Computed values

ZnS in P3m1, uniaxial [0001] strain of -1.2%
functional: SevenNet-0 (machine-learned potential)
E_strained − E_unstrained: 0.952 meV/atom
uniaxial tensile stress (negative in compression): -1.243 GPa

InAl2GaO6 in R3, +3% biaxial strain in the (0001) plane
functional: DFT (PBE)
E_strained − E_unstrained: 23.74 meV/atom
average in-plane stress (tensile positive): 12.45 GPa

AlF3 in Pm-3m, +2% biaxial strain in the (001) plane
functional: DFT (PBEsol)
E_strained − E_unstrained: 9.375 meV/atom
average in-plane stress (tensile positive): 6.129 GPa

Cs2O6IBr in Cm, -1% biaxial strain in the (001) plane
functional: SevenNet-0 (machine-learned potential)
E_strained − E_unstrained: 0.304 meV/atom
average in-plane stress (tensile positive): -0.221 GPa

LiTl3Ga3Bi in P4mm, sheared by +1.2% between the [110] and [001] axes
functional: DFT (PBEsol)
E_strained − E_unstrained: 0.070 meV/atom
shear stress: 0.173 GPa

TaNb2VO10 in Pm, -2.25% biaxial strain in the (001) plane, other dimensions held
functional: DFT (PBEsol)
E_strained − E_unstrained: 17.52 meV/atom
average in-plane stress (tensile positive): -9.546 GPa

ordered K0.5Na0.5H in P4/mmm, sheared by +1.5% between the [110] and [001] axes
functional: BLYP+D3(BJ)
E_strained − E_unstrained: 0.176 meV/atom
shear stress: 0.221 GPa

SnSi2 in I-4m2, (110) biaxial strain, ε = -0.8%
functional: DFT (LDA)
E_strained − E_unstrained: 1.218 meV/atom
average in-plane stress (tensile positive): -1.020 GPa

rutile TiO2, (001) biaxial strain, ε = +0.75%
functional: DFT (PBEsol)
E_strained − E_unstrained: 1.085 meV/atom
average in-plane stress (tensile positive): 2.696 GPa

MgZnO2 in P4/mmm, -1.5% biaxial strain in the (001) plane
functional: rigid-ion Morse (force field)
E_strained − E_unstrained: 4.708 meV/atom
average in-plane stress (tensile positive): -5.635 GPa

ordered GaAs0.8Sb0.2 in R3m, (10-10) biaxial strain, ε = -2%
functional: DFT (PBE)
E_strained − E_unstrained: 7.989 meV/atom
average in-plane stress (tensile positive): -2.541 GPa

B20 RuGe in P2_13, (001) biaxial strain, ε = +1.5%
functional: DFT (PBEsol)
E_strained − E_unstrained: 4.719 meV/atom
average in-plane stress (tensile positive): 3.532 GPa

NaCl-type LiBr, sheared by +5.4% between the [001] and [110] axes
functional: PET-OMat-S (machine-learned potential)
E_strained − E_unstrained: 3.788 meV/atom
shear stress: 1.075 GPa

PbHfO3 in P4mm, [001] axis strained by +1.6%, remaining dimensions unchanged
functional: PET-OMat-S (machine-learned potential)
E_strained − E_unstrained: 1.969 meV/atom
uniaxial tensile stress (negative in compression): 2.553 GPa

Nb3WO8 in P2/m, uniaxial [010] strain of -2%
functional: PET-MAD-S 1.6 (machine-learned potential)
E_strained − E_unstrained: 3.812 meV/atom
uniaxial tensile stress (negative in compression): -5.460 GPa

tetragonal perovskite SrHfO3, (001) biaxial strain, ε = +4.5%
functional: PET-OMat-S (machine-learned potential)
E_strained − E_unstrained: 48.23 meV/atom
average in-plane stress (tensile positive): 11.53 GPa